| Formula | Symmetry | System | Theory | Result |
|---|---|---|---|---|
| GeC5Si2 | Cm | +2% uniaxial strain along [100] | PBE | E_strained − E_unstrained 6.470 meV atom⁻¹; uniaxial stress (tension positive) 10.73 GPa |
| In3GaSe3S | P3m1 | -2.4% biaxial strain in the (0001) plane | PBE+D3(BJ) | E_strained − E_unstrained 9.499 meV atom⁻¹; avg. in-plane stress (+ = tension) -2.275 GPa |
| monoclinic CaZrCd4Sb4 | No. 10 | (001) plane strained biaxially by -1.5%, remaining dimensions unchanged | PBEsol | E_strained − E_unstrained 5.529 meV atom⁻¹; avg. in-plane stress (+ = tension) -2.106 GPa |
| rhombohedral Mg2SnSiO6 | No. 146 | +2.25% equibiaxial strain in (10-10) | PBE | E_strained − E_unstrained 8.820 meV atom⁻¹; avg. in-plane stress (+ = tension) 6.112 GPa |
| tetragonal ordered Sn0.25Si0.25Ge0.5 | No. 115 | +2.4% axial strain in the [001] direction | PBE | E_strained − E_unstrained 3.254 meV atom⁻¹; uniaxial stress (tension positive) 1.758 GPa |
| monoclinic Fe3CoS2Se2 | No. 6 | -2% axial strain in the [100] direction | PET-OMat-S (machine-learned potential) | E_strained − E_unstrained 3.090 meV atom⁻¹; uniaxial stress (tension positive) -3.856 GPa |
| SrCaTi2O6 | I-42m | +4.5% shear strain between [100] and [001] | rigid-ion Morse (force field) | E_strained − E_unstrained 8.824 meV atom⁻¹; shearing stress 5.473 GPa |
| orthorhombic Mg3PAs | No. 25 | +2% equibiaxial strain in (001) | r2SCAN | E_strained − E_unstrained 6.718 meV atom⁻¹; avg. in-plane stress (+ = tension) 2.326 GPa |
| trigonal Mg2Zn4SSe5 | No. 156 | -0.8% equibiaxial strain in (0001) | PBE | E_strained − E_unstrained 1.016 meV atom⁻¹; avg. in-plane stress (+ = tension) -0.853 GPa |
| orthorhombic HfVO4 | No. 65 | +0.75% axial strain in the [001] direction | PET-OMat-S (machine-learned potential) | E_strained − E_unstrained 0.568 meV atom⁻¹; uniaxial stress (tension positive) 2.155 GPa |
| monoclinic ordered In0.75Ga0.25Sb | No. 8 | -1.5% equibiaxial strain in (001) | MACE-MPA-0 (machine-learned potential) | E_strained − E_unstrained 3.113 meV atom⁻¹; avg. in-plane stress (+ = tension) -0.973 GPa |
| monoclinic ordered Al2S1.5Se1.5 | No. 10 | -1.5% axial strain in the [100] direction | MACE-MPA-0+D3(BJ) (machine-learned potential) | E_strained − E_unstrained 1.665 meV atom⁻¹; uniaxial stress (tension positive) -1.818 GPa |